DFT results

Within rev-vdW-DF2, *SiI2OH → *SiI2 + *OH on the Si-terminated (112) facet of tetragonal-phase WSi2 (remark: this method missed its lab check; no saddle, as the path falls straight to the products) is found to have an energy of the proposed path's top above the adsorbed reactant of 0.02 eV.

the H-transfer step from adsorbed AlH2 to the Mo(110) surface, AlH2* → AlH* + H* was studied in r2SCAN+rVV10//rev-vdW-DF2 (remark: the same calculation in rev-vdW-DF2 missed its lab check; no saddle, as the path falls straight to the products; the top lies below the separated reactants or products), where its energy of the proposed path's top above the adsorbed reactant equals -0.07 eV.